| Compound | Case | Theory | Remark | Result |
|---|---|---|---|---|
| bare AlN(10-10) | surface N atom (bonded to 3 Al, and to Zr of the adsorbate; 0.1 Å above the adsorbate-free surface's top heavy atom) beside reacted ZrCp(NMe2)3 (split into C9H17N2Zr (on Al and N) and C2H6N (on Al)), coverage 0.59 per nm² | r²SCAN ΔSCF on r²SCAN+rVV10 geometries | its lab check passed, but had no case like this; other products may be lower | core-level N 1s binding energy (from the vacuum level of the adsorbate-free surface, calibrated to one measured line) 401.52 eV; core-level N 1s binding-energy shift (relative to the substrate's own line) 0.41 eV; initial-state part of the N 1s shift (relative to the substrate's own line) 0.69 eV; final-state (screening) part of the N 1s shift (relative to the substrate's own line) -0.28 eV |
| CH2CCH(CH2)O_ads on iridium (100) | - | optB88-vdW//rev-vdW-DF2 | the same calculation in rev-vdW-DF2 missed its lab check | formation energy (against CH4(g), H2O(g) and H2(g)) 3.19 eV |
| Si(100)-(2×1), with one Cl on each dimer atom, after 6.8 exchanges per nm² of Cl for F | one impact of a neutral 25 eV Ar atom, incident along the normal, on a line that passes 1.31 Å from Si 2.5 Å below the top and 0.63 Å from Si 3.8 Å below the top, slab at 0 K, depths below the host's highest atom, negative above it | r²SCAN molecular dynamics | one trajectory, not a mean | gain in potential energy (at 37.3 fs) 2.11 eV; gain in potential energy (at 43.5 fs) 4.84 eV; gain in potential energy (at 54.5 fs) 10.25 eV; gain in potential energy (at 72.4 fs) 14.12 eV; gain in potential energy (at 223.1 fs) 16.14 eV; gain in potential energy (at 373.1 fs) 12.69 eV |
| bilayer of α-In2Se3-type Ga2Te3 (fourfold side down) midway between AbBcA BcCaB and AbBcA CaAbC stacking | stacking notation starts at the bottom, capitals mark anions | optB86b-vdW | not checked against measurements; rough, as the gap is nearly or fully closed; a layer's own planes slip at some shifts, so it may keep its form only by symmetry; sensitive to the choice of valence shells | energy relative to AbBcA BcCaB stacking 20.84 meV per unit cell; interlayer spacing between the facing atomic planes 3.296 Å |